First-principles data

## α-cristobalite SiO2(101) with a single-silanol density of 4.9 nm⁻², band of the C-H stretch of CH bonded to two C and Hf (10 modes per cell) at the reacting site after the step O-H* + HfCp2Me2 → O-Hf(C5H5)2Me* + CH4, in-plane cell area of 1.6 nm²
rev-vdW-DF2 results
remark: such values missed their lab check in r2SCAN+rVV10; the product may have lower forms
harmonic wavenumber (intensity-weighted mean): 3150 cm-1